ZrSi2O6 (space group C2/c), O vacancy, site 8f at 0.14 0.5 0.96 | r2SCAN with HSE06 band edges (remark: further charges may be stable) | no. of unpaired electrons for defect charge +2: 0.00 | no. of unpaired electrons for defect charge 0: 0.00 | no. of unpaired electrons for defect charge -1: 1
Be2PN3 (space group Cmc21, no. 36), interstitial Li (Li_i) | r2SCAN with HSE06 band edges (remark: further charges may be stable) | no. of unpaired electrons for defect charge +1: 0.00 | no. of unpaired electrons for defect charge 0: 1